First-principles data

[PBEsol+SOC] In2CdO4 in I4_1/amd, Nb-for-In substitution, 1-in-8 replacement (remark: doubtful: the moment doesn't fit the electron count, so bands are partly filled on this k-mesh): net spin moment of the cell = 0.773 μB, largest spin moment on one atom = 0.521 μB, largest orbital moment on one atom, in size = 0.052 μB